Calculated properties

| compound | symmetry | functional | hydrostatic piezoelectric coefficient [pC/N] | largest piezoelectric shear coefficient [pC/N] | largest coupling of a shear thickness vibration [%] | sensing figure of a clamped film [GV/m] |
|---|---|---|---|---|---|---|
| tetragonal LiCaCuSiS$_4$ | I$\bar{4}$ | r2SCAN | 0.0 | 48.1 | 13.4 | 8.5 |